Calculated properties

a free pair of neutral bromine and thallium atoms (positive sign corresponds to δ+ on Tl, lowest electronic state obtained) was studied in scalar-relativistic r²SCAN, where its electric dipole moment at an internuclear distance of 1.4 Å equals -2.15 D, its electric dipole moment at an internuclear distance of 1.5 Å equals -2.06 D, its electric dipole moment at an internuclear distance of 1.6 Å equals -1.85 D, its electric dipole moment at an internuclear distance of 1.8 Å equals -1.09 D, its electric dipole moment at an internuclear distance of 2 Å equals 0.03 D and its electric dipole moment at an internuclear distance of 2.2 Å equals 1.37 D.